First-principles data

Q: What does r2SCAN+rVV10 give for Ca4Sb2O (space group P21/m)?
A: The formation energy per atom is -1.74 eV atom⁻¹.

Task: estimate the r2SCAN+rVV10 result for FeTl2NaCl6 (space group Fm-3m).
Answer: largest atom-resolved magnetic moment 3.98 μB, net magnetization 0.00 T and lowest energy among non-FM spin configurations, referenced to FM -8.7 meV per magnetic atom

Q: What does DFT (r2SCAN) give for diantimony pentoxide (Sb2O5) (space group Fdd2)?
A: The formation energy per atom is -1.34 eV atom⁻¹.
Experiment gives Sb2O5 (cubic) a formation enthalpy of -234.4 kcal/mol (298 K).

Task: estimate the DFT (PBE) result for Si2O3F2 (space group P321).
Answer: magnetic moment 0.00 μ_B/atom

Q: What does r2SCAN+U give for Mn5TeO8 (space group R-3m)?
A: The mean atomic volume is 12.5 A^3/atom.

Q: What does DFT (PBEsol) give for LuCrO4 (space group I41/a)?
A: The mass per unit volume is 7.27 g/cm^3 and the density of states at the Fermi energy is 0.44 per eV per atom.

Q: What does DFT (r2SCAN) give for Ba2OI2 (space group Ibam)?
A: The mean atomic volume is 36.5 A^3/atom.

Task: estimate the r2SCAN+rVV10 result for ThPdCsCl7 (space group Pm).
Answer: mean atomic volume 30.0 A^3/atom

Task: estimate the DFT (PBE) result for Sc3Hf3FeGa2 (space group P-62m).
Answer: mass per unit volume 8.01 g/cm^3, E_coh 5.00 eV atom⁻¹ and density of states at the Fermi energy 1.14 per eV per atom

Task: estimate the DFT (r2SCAN) result for BeGdB (space group P63/mmc).
Answer: formation energy per atom -0.18 eV atom⁻¹

Q: What does r2SCAN fit to orders, mean field give for V2Sr3H2O5 (space group Immm)?
A: The mean-field Néel temperature T_N from energy mapping is 607 K.

Task: estimate the DFT (PBE) result for titania (TiO2) (space group Pmmn).
Answer: magnetic moment 0.00 μ_B/atom

Q: What does DFT (r2SCAN) give for Cu2FeMnP2 (space group P4222)?
A: The current spin polarization along the optimal direction is 0.0 %, the maximum altermagnetic spin splitting is 0.00 eV, the mean altermagnetic spin-splitting energy ⟨ΔE⟩ is 0.000 eV and the energy of the lowest non-altermagnetic order relative to the lowest altermagnetic order is -5.3 meV per magnetic atom.

Task: estimate the r2SCAN+rVV10 result for FeH(OH)F2·H2O (space group C2/m).
Answer: mean atomic volume 8.7 A^3/atom

Task: estimate the PBEsol+U+V (U and V by linear response) result for FeB2O4 (space group I-4).
Answer: maximum local magnetic moment (PBEsol+U+V) 3.43 μB

Q: What does DFT (r2SCAN) give for VPbKO4 (space group P-3m1)?
A: The mass per unit volume is 5.26 g/cm^3, the energy relative to competing phases is 73 meV/atom and the E_coh is 4.97 eV atom⁻¹.

Q: What does DFT (r2SCAN) give for Al8Fe4Yb (space group I4/mmm)?
A: The magnetic moment is 0.58 μ_B/atom.

Q: What does DFT (r2SCAN) give for an AlCu3(100) slab (space group I4/mmm)?
A: The E_surf is 1.76 J m-2.

Q: What does DD-r2SCANH with spin-orbit coupling give for HfLuRbO4 (space group Pmc21)?
A: The lowest direct band-to-band transition energy minus band gap in DD-r2SCANH is 0.00 eV.

Q: What does DFT (PBE) give for cubic perovskite praseodymium orthoaluminate (spin-unpolarized)?
A: The shear modulus G is 136 GPa and the Young's modulus of elasticity is 330 GPa.

Task: estimate the hybrid DFT (HSE06) result for W2O3Cl4 (space group Pnnm).
Answer: theoretical E_g 0.00 eV

Q: What does DFT (PBE) give for GaNiZr (space group Pnma) (spin-unpolarized)?
A: The formation energy per atom is -0.62 eV atom⁻¹.

Task: estimate the r2SCAN+U result for WMnSr2O6 (space group R-3).
Answer: mass per unit volume 6.86 g/cm^3
As measured, WMnSr2O6 (cubic, (NH4)3FeF6 type, Fm-3m) has a density of 6.59 g/cm³ (calculated from lattice constant).

Q: What does r2SCAN+U give for Mn2OF5 (space group P1)?
A: The magnetic moment is 0.88 μ_B/atom.